Simulation summary

PBE run on monoclinic Ta4Co6RhCu (space group Cm) finished: DOS near EF (about ±0.4 eV) = 1.273 states/eV per atom, near-EF spin polarization = -8.47 %, maximum site-projected spin moment = 0.910 μ_B
WC run on MnFe2O4 (space group Fd-3m) finished: DOS near EF (about ±0.4 eV) = 0.721 states/eV per atom, near-EF spin polarization = -68.87 %, maximum site-projected spin moment = 3.764 μ_B; vs experiment: ordered moment = 4.6 μB (spinel, powder, for Mn, 4.2 K, mean over tetrahedral A site, about 81% Mn, rest Fe, neutron diffraction)
WC run on cubic palladium disulfide (space group Pa-3), using the PdSe2 cell parameters finished: DOS near EF (about ±0.4 eV) = 0.616 states/eV per atom
r²SCAN run on monoclinic Pt4B3 (space group C2/c), using the Ni4B3 cell parameters finished: DOS near EF (about ±0.4 eV) = 0.206 states/eV per atom
optB88-vdW run on monoclinic WMoTe4 (space group Pm) finished: DOS near EF (about ±0.4 eV) = 0.316 states/eV per atom
PBE+D3(BJ) run on trigonal TaNbSSe3 (space group P3m1), (0001) in-plane biaxial strain of +1.5% (remark: doubtful) finished: DOS near EF (about ±0.4 eV) = 0.688 states/eV per atom
LDA run on monoclinic HfTi2V3N6 (space group C2/m), [001] axis strained uniaxially by -1% finished: DOS near EF (about ±0.4 eV) = 0.568 states/eV per atom
PBE+D3(BJ) run on hexagonal NbMo2VS8 (space group P-6m2) finished: DOS near EF (about ±0.4 eV) = 0.319 states/eV per atom, near-EF spin polarization = -14.63 %, maximum site-projected spin moment = 0.754 μ_B
LDA run on rhombohedral RuCo4Si10 (space group R-3m), [0001] axis strained uniaxially by -1.5% finished: DOS near EF (about ±0.4 eV) = 0.386 states/eV per atom
PBE run on cubic platinum diantimonide (space group Pa-3), using the PtBi2 cell parameters finished: DOS near EF (about ±0.4 eV) = 0.273 states/eV per atom
PBEsol run on tetragonal MnFe2Ni9 (space group P4/mmm) finished: DOS near EF (about ±0.4 eV) = 0.848 states/eV per atom, near-EF spin polarization = -36.06 %, maximum site-projected spin moment = 3.184 μ_B
PBE+D3(BJ) run on Nb2W2Se7Te (space group P3m1) finished: DOS near EF (about ±0.4 eV) = 0.406 states/eV per atom
LDA run on trigonal B2NAs (space group P3m1), pressure: 2 GPa finished: DOS near EF (about ±0.4 eV) = 0.175 states/eV per atom
PBEsol run on Pd3As (space group I-4), +2% biaxial strain in the (001) plane finished: DOS near EF (about ±0.4 eV) = 0.433 states/eV per atom, energy relative to the unstrained structure = 4.925 meV atom⁻¹, average in-plane normal stress (+ tensile, − compressive) = 2.646 GPa
r²SCAN run on WMo2N3 (space group C2/m), +5.4% shear strain between [100] and [010] finished: DOS near EF (about ±0.4 eV) = 0.451 states/eV per atom, energy relative to the unstrained structure = 23.81 meV atom⁻¹, shear stress = 14.11 GPa
r2SCAN+rVV10 run on monoclinic Mo3Si3C5 (space group Cm), using the Nb3Si3C5 cell parameters finished: DOS near EF (about ±0.4 eV) = 0.335 states/eV per atom